{"formula": "Zr4CoGa12", "sg": "#229", "xc": "r2SCAN", "K_0 [GPa]": 115}
{"formula": "type-IV clathrate Si", "xc": "r2SCAN", "K_0 [GPa]": 79, "measured": "Si (Fd-3m): bulk modulus = 97.9 GPa (298 K, adiabatic, Voigt-Reuss-Hill average)"}
{"formula": "BaBiIO6", "sg": "#149", "xc": "r2SCAN", "K_0 [GPa]": 72}
{"formula": "Sc3Ru2", "sg": "#139", "xc": "r2SCAN", "K_0 [GPa]": 103}
{"formula": "La2O2(O2)", "sg": "Immm", "xc": "r2SCAN", "K_0 [GPa]": 98}
{"formula": "HfCu3", "sg": "#59", "xc": "r2SCAN", "K_0 [GPa]": 155}
{"formula": "V5Mo4Rh", "sg": "#123", "xc": "r2SCAN", "K_0 [GPa]": 239}
{"formula": "Ba8AgN2", "sg": "#12", "xc": "r2SCAN+rVV10", "K_0 [GPa]": 7}
{"formula": "Ta2Nb5", "sg": "#12", "xc": "r2SCAN", "K_0 [GPa]": 183}
{"formula": "ZnAl2S4", "sg": "#121", "xc": "r2SCAN", "K_0 [GPa]": 53}
{"formula": "Hf7P4", "sg": "C2/m", "xc": "r2SCAN", "K_0 [GPa]": 156}
{"formula": "ordered In0.75Ga0.25Sb", "sg": "#215", "xc": "r2SCAN+rVV10", "K_0 [GPa]": 48}